1. As2Te3 (space group #163): r²SCAN+rVV10 energy of exfoliation 17.1 meV/Å^2